1. freestanding Hf0.5Zr0.5O2 membrane with (001) faces and 6 cation layers, derived from the polar oIII polymorph (Pca2_1), c is the polar axis, cation planes alternate between Hf and Zr, added ion pairs (H⁺ on the negative surface, OH⁻ on the positive), 2 per 1×2 cell of 53 Å²: HSE06 on r2SCAN+rVV10 geometries (remark: not checked against measurements; sensitive to the arrangement of H) vacuum level at the polarization's positive face minus that at its negative face 1.06 eV
2. a free-standing (001) film of 6 cation layers cut from polar orthorhombic (Pca21) HfO2, polar axis c, 1×2 cell, with 2 × (OH⁻ added on the positive face and H⁺ added on the negative face) per 52 Å² cell: HSE06 on r2SCAN+rVV10 geometries (remark: not checked against measurements; sensitive to the arrangement of H) vacuum level at the polarization's positive face minus that at its negative face 1.17 eV
3. freestanding ZrO2 membrane with (001) faces and 6 cation layers, derived from the polar oIII polymorph (Pca2_1), slab at +1.5% equibiaxial strain, polar axis along [001], coverage of 1 OH⁻ (positive face) and 1 H⁺ (negative face) per 27 Å²: r2SCAN+rVV10 (remark: not checked against measurements; sensitive to the arrangement of H) vacuum level at the polarization's positive face minus that at its negative face 0.20 eV